Computed values

zinc-blende GaAs [F-43m], Si on As's site next to Si on As's site, charge 0, atom: As with 4 Ga at 2.43 to 2.47 Å, 4.0 Å from the defect by DFT (r2SCAN) (remark: the ground state's spin is unsure) → As Bader charge q (ground state) -0.66 e, change in As Bader charge relative to the perfect crystal 0.01 e